First-principles data

1. Al5Si18C20PN4 (Pm), (110) surface: DFT (r2SCAN) (remark: may be polar) specific surface energy 3.09 J m⁻²
2. BaW3N6(11-24) (P63/mcm): r2SCAN+rVV10 specific surface energy 0.72 J m⁻²